Within hybrid DFT (HSE06), BeMnSe₂ (I4̄2d) is found to have a calculated band gap of 3.49 eV. SrCuSbOSe₂ (P2₁/m) was studied in hybrid DFT (HSE06), where its calculated band gap equals 1.90 eV.